Formula  Theory  Remark  Result
a single Ag adatom on bare anatase TiO2(101)  transition-state theory on HSE06//r²SCAN+rVV10 with r²SCAN+rVV10's prefactor  the same calculation in r2SCAN+rVV10 missed its lab check on barriers; the program warned about an electronic state  single-path hopping rate in the most favourable direction at 25 °C 3.9e+07 s⁻¹; single-path hopping rate in the most favourable direction at 100 °C 4.7e+08 s⁻¹; single-path hopping rate in the most favourable direction at 250 °C 7.9e+09 s⁻¹; single-path hopping rate in the most favourable direction at 400 °C 3.8e+10 s⁻¹
a single V adatom on bare AlN(10-10)  transition-state theory on r²SCAN+rVV10  this method missed its lab check on barriers; the search for paths was incomplete; a saddle lies slightly off the traced path; assumes that the spin changes freely along the path; the prefactor is assumed, and may be tenfold off  single-path hopping rate in the most favourable direction at 25 °C 280 s⁻¹; single-path hopping rate in the most favourable direction at 100 °C 41000 s⁻¹; single-path hopping rate in the most favourable direction at 250 °C 1.2e+07 s⁻¹; single-path hopping rate in the most favourable direction at 400 °C 2.9e+08 s⁻¹
Al adatom on Al(111), 1.5% biaxial compression  transition-state theory on PBEsol with r²SCAN+rVV10's prefactor  not checked against measurements; only a scale, as the barrier is under 3 kT  single-path hopping rate in the most favourable direction at 25 °C 1.2e+12 s⁻¹; single-path hopping rate in the most favourable direction at 100 °C 1.5e+12 s⁻¹; single-path hopping rate in the most favourable direction at 250 °C 1.8e+12 s⁻¹; single-path hopping rate in the most favourable direction at 400 °C 2.1e+12 s⁻¹
single W adatom on one layer of pseudomorphic Rh on Cu(111)  transition-state theory on RPBE  not checked against measurements; the added element's arrangement is assumed; the prefactor is assumed, and may be tenfold off  single-path hopping rate in the most favourable direction at 25 °C 8.7e+07 s⁻¹; single-path hopping rate in the most favourable direction at 100 °C 1e+09 s⁻¹; single-path hopping rate in the most favourable direction at 250 °C 1.9e+10 s⁻¹; single-path hopping rate in the most favourable direction at 400 °C 1e+11 s⁻¹
W on Ru(0001)-supported pseudomorphic bilayer Rh (one adatom)  transition-state theory on RPBE with PBEsol's prefactor  not checked against measurements; the added element's arrangement is assumed  single-path hopping rate in the most favourable direction at 25 °C 22000 s⁻¹; single-path hopping rate in the most favourable direction at 100 °C 950000 s⁻¹; single-path hopping rate in the most favourable direction at 250 °C 6.9e+07 s⁻¹; single-path hopping rate in the most favourable direction at 400 °C 7.4e+08 s⁻¹
single lead atom on the (100) face of rhodium  transition-state theory on RPBE with r²SCAN+rVV10's prefactor  the same calculation in r2SCAN+rVV10 missed its lab check on barriers  single-path hopping rate in the most favourable direction at 25 °C 41000 s⁻¹; single-path hopping rate in the most favourable direction at 100 °C 1.4e+06 s⁻¹; single-path hopping rate in the most favourable direction at 250 °C 7.5e+07 s⁻¹; single-path hopping rate in the most favourable direction at 400 °C 6.9e+08 s⁻¹
single titanium adatom on a bare MgO(100) surface  transition-state theory on PBEsol with r²SCAN+rVV10's prefactor  the same calculation in r2SCAN+rVV10 missed its lab check on barriers  single-path hopping rate in the most favourable direction at 25 °C 0.62 s⁻¹; single-path hopping rate in the most favourable direction at 100 °C 160 s⁻¹; single-path hopping rate in the most favourable direction at 250 °C 90000 s⁻¹; single-path hopping rate in the most favourable direction at 400 °C 3e+06 s⁻¹
single antimony atom on the (211) face of tungsten  transition-state theory on RPBE with PBEsol's prefactor  the same calculation in r2SCAN+rVV10 missed its lab check on barriers  single-path hopping rate in the most favourable direction at 25 °C 1.3e+06 s⁻¹; single-path hopping rate in the most favourable direction at 100 °C 2.2e+07 s⁻¹; single-path hopping rate in the most favourable direction at 250 °C 5.3e+08 s⁻¹; single-path hopping rate in the most favourable direction at 400 °C 3.2e+09 s⁻¹
single zirconium atom on the (111) face of platinum  transition-state theory on RPBE with r²SCAN+rVV10's prefactor  the same calculation in r2SCAN+rVV10 missed its lab check on barriers  single-path hopping rate in the most favourable direction at 25 °C 3.1e+09 s⁻¹; single-path hopping rate in the most favourable direction at 100 °C 1.2e+10 s⁻¹; single-path hopping rate in the most favourable direction at 250 °C 5.9e+10 s⁻¹; single-path hopping rate in the most favourable direction at 400 °C 1.4e+11 s⁻¹
a single Ga adatom on Si(111), with one Cl on each top Si atom  transition-state theory on PBEsol with r²SCAN+rVV10's prefactor  the same calculation in r2SCAN+rVV10 missed its lab check on barriers  single-path hopping rate in the most favourable direction at 25 °C 2.4e+09 s⁻¹; single-path hopping rate in the most favourable direction at 100 °C 8.9e+09 s⁻¹; single-path hopping rate in the most favourable direction at 250 °C 4.1e+10 s⁻¹
a single Sb adatom on Ni(111)  transition-state theory on RPBE  the same calculation in r2SCAN+rVV10 missed its lab check on barriers; only a scale, as the barrier is under 3 kT  single-path hopping rate in the most favourable direction at 25 °C 9.5e+10 s⁻¹; single-path hopping rate in the most favourable direction at 100 °C 1.7e+11 s⁻¹; single-path hopping rate in the most favourable direction at 250 °C 3.2e+11 s⁻¹; single-path hopping rate in the most favourable direction at 400 °C 4.5e+11 s⁻¹
a single Bi adatom on monolayer 1T-ZrS2  transition-state theory on r²SCAN+rVV10  this method missed its lab check on barriers; may depend on the cell and k-mesh; the prefactor is assumed, and may be tenfold off  single-path hopping rate in the most favourable direction at 25 °C 1.3e+10 s⁻¹; single-path hopping rate in the most favourable direction at 100 °C 5.5e+10 s⁻¹; single-path hopping rate in the most favourable direction at 250 °C 3.2e+11 s⁻¹
a single Co adatom on two layers of pseudomorphic Cu on Ir(111)  transition-state theory on PBEsol with r²SCAN+rVV10's prefactor  not checked against measurements; the added element's arrangement is assumed  single-path hopping rate in the most favourable direction at 25 °C 1.5e+10 s⁻¹; single-path hopping rate in the most favourable direction at 100 °C 4.6e+10 s⁻¹; single-path hopping rate in the most favourable direction at 250 °C 1.7e+11 s⁻¹
isolated gold atom adsorbed on pristine monoclinic ZrO2(-111)  transition-state theory on HSE06//r²SCAN+rVV10 with r²SCAN+rVV10's prefactor  the same calculation in r2SCAN+rVV10 missed its lab check on barriers  single-path hopping rate in the most favourable direction at 25 °C 6.4e+07 s⁻¹; single-path hopping rate in the most favourable direction at 100 °C 5.1e+08 s⁻¹; single-path hopping rate in the most favourable direction at 250 °C 5.4e+09 s⁻¹; single-path hopping rate in the most favourable direction at 400 °C 2e+10 s⁻¹
a single C adatom on Zn(0001)  transition-state theory on PBEsol  the same calculation in r2SCAN+rVV10 missed its lab check on barriers; the adatom is partly embedded, or the surface buckles under it; the prefactor is assumed, and may be tenfold off  single-path hopping rate in the most favourable direction at 25 °C 58000 s⁻¹; single-path hopping rate in the most favourable direction at 100 °C 3e+06 s⁻¹; single-path hopping rate in the most favourable direction at 250 °C 2.9e+08 s⁻¹; single-path hopping rate in the most favourable direction at 400 °C 3.9e+09 s⁻¹
Zn/W2N(001) (single adatom, clean surface, tetragonal β-Mo2N structure type)  transition-state theory on RPBE with rev-vdW-DF2's prefactor  the same calculation in r2SCAN+rVV10 missed its lab check on barriers; the surface is metastable, as it has a lower form  single-path hopping rate in the most favourable direction at 25 °C 1500 s⁻¹; single-path hopping rate in the most favourable direction at 100 °C 160000 s⁻¹; single-path hopping rate in the most favourable direction at 250 °C 3.5e+07 s⁻¹; single-path hopping rate in the most favourable direction at 400 °C 6.8e+08 s⁻¹